First-principles data

Crystal & System & Functional & Remark & Isotropic component of the ⁹¹Zr hyperfine tensor [MHz] \\
\hline
monoclinic ZrO2 & Ga_{Zr}-F_{i} complex, charge -1, spin 1/2, about C1 symmetry, nucleus: Zr with 8 O at 2.05 to 2.36 Å, 2.22 Å from the atom with the most spin & PBEsol on HSE06 geometries & this charge is never the stable one; the isotropic part is numerically unsure by about 3 MHz; the isotropic part lacks core polarization & 10.4 \\